formula & space group & case & theory & remark & surface formation energy [J/m^2] \\
\hline
tetragonal NbTa2Si2 & #127 & (100) face, 13.4 Å film & r2SCAN+rVV10 & doubtful: it includes the strain energy of another functional's geometry & 2.84 \\
monoclinic PbCO2Cl & #12 & (110) face, 8.3 Å film & r2SCAN & - & 0.21 \\